DFT results

We ran HSE06 on F on O's site in a stack of amorphous SiO2 between Mo(110) electrodes with 1.8 more O per nm² (4.6 Å from the electrode's outer plane at interface 1, in the amorphous SiO2, at a site bonded to 2 Si, 8.9×10¹³ per cm²) (remark: one site in one model; includes another atom's leaving its site) and found that its number of electrons transferred from the defect to the electrode (Bader) is -0.72, its nearest-neighbour distance of the F atom (F–Si) is 1.56 Å and its atoms-in-molecules (AIM) net charge on the fluorine atom is -0.86 e.
We ran PBE0-D3(BJ)//ωB97X-D3(BJ) on the gas-phase dissociative electron attachment e⁻ + LaI2 → LaI + I⁻ (remark: not checked against measurements; a ground state's spin is unsure) and found that its thermochemical threshold at 0 K is 0.85 eV.
We ran HSE06 on C-for-O substitution in the TaN(001)/a-HfO2/TaN(001) stack (interface #1, 2.1 Å from the electrode's outermost atomic layer, first shell of 3 Hf and 1 Ta, 8.0×10¹³/cm²) (remark: one site in one model) and found that its number of electrons transferred from the defect to the electrode (Bader) is 0.05 and its atoms-in-molecules (AIM) net charge on the carbon atom is -1.90 e.
We ran r2SCAN+rVV10 on Mg and Ge co-doped wurtzite GaN (16.7% and 16.7% of cation sites, respectively) (σ = 0, single SQS configuration, Ga32Mg8Ge8N48) and found that its mean in-plane Born effective charge of N (plane normal to c) is -2.59 e and its average cc component of the Born effective charge tensor of N is -2.71 e.
We ran r2SCAN+rVV10 on polar orthorhombic (Pca21) ZrO2 with N on 1.56% of the anion sites and F on 1.56% of the anion sites (at zero stress, Zr32O62NF supercell without domain walls, tensor axes: 1 long axis, 3 along P (P = 0 in fluorite)) (remark: not checked against measurements) and found that its C44 is 86 GPa, its C55 is 89 GPa and its C66 is 124 GPa.
We ran scalar-relativistic MP2 on the Ti + Nb system (two neutral atoms in free space) (energies in the center-of-mass system, collision at zero impact parameter, lowest state found) (remark: not checked against measurements) and found that its distance of closest approach at 100 eV is 1.011 Å, its distance of closest approach at 1000 eV is 0.576 Å and its distance of closest approach at 3000 eV is 0.3964 Å.
We ran DD-r2SCAN on interstitial Al in diamond cubic Si in Fd-3m (net spin 1 μB at charge +2 and 0 μB at charge +1) (remark: such values missed their lab check) and found that its photon energy of vertical emission on electron capture at charge +2, if radiative is 0.93 eV, its vertical defect-to-conduction-band transition energy, initial charge +1 is 0.95 eV, its vertical transition energy for radiative hole capture, initial charge state +1 is 0.19 eV and its vertical optical transition energy for hole ionization at q = +2 is 0.21 eV.
When a Si atom (bonded to 3 H and N) of intact adsorbed SiH3(NMe2) on (2×2)-O/Ru(0001) (0.25 ML, hcp hollow) (0.99 nm⁻² coverage) is calculated with PBEsol ΔSCF on r2SCAN+rVV10 geometries (remark: its lab check passed, but had no case like this; at best metastable, as a reacted form is lower), the Si 2p3/2 core-level binding energy (CLBE, Fermi-level reference, aligned to one measured peak) is 100.68 eV.
We ran r²SCAN on O interstitial in amorphous InGaZnO4 (cooling rate 3 K/ps) (charge -2, as an oxide ion, with O bonded to Zn at 2.00 Å, In at 2.09 Å, In at 2.22 Å, Zn at 2.22 Å, Ga at 2.29 Å) (remark: a learned potential made the glass) and found that its wavenumber of the highest harmonic normal mode of the defect in a frozen host is 552 cm⁻¹ and its Bader charge q_Bader of that O is -1.31 e.
We ran RPBE//rev-vdW-DF2 on the reaction Ta(N(CH3)2)(NH2)* → Ta(N(CH3)2)(NH)* + H* on N-terminated ε-TaN(10-11) and found that its energy barrier for the surface reaction from the adsorbed initial state is 0.60 eV.
When tricarbonyl(2,3-dimethylbutadiene)ruthenium adsorbed on a full inhibitor layer of bis(dimethylamino)dimethylsilane (bound by SiMe2(NMe2)2 + H* → SiC4H12N* + C2H7N; 2.1 per nm²) on amorphous SiO2 with 4.1 OH per nm² (1.45 nm² cell) is calculated with optB88-vdW//r2SCAN+rVV10 (remark: not checked against measurements; one patch of a glass that a learned potential made; the slab has a lower form), the non-dissociative adsorption energy (negative if bound) is -1.02 eV.
We ran r2SCAN+rVV10 on zinc-blende Al0.67Sc0.33N co-doped with 2.08% Ca on the cation sublattice and 2.08% O on the anion sublattice (σ = 0, single SQS configuration, Al31Sc16CaN47O) (remark: not checked against measurements) and found that its energy relative to the wurtzite-type (B4) structure is 115.0 meV per formula unit.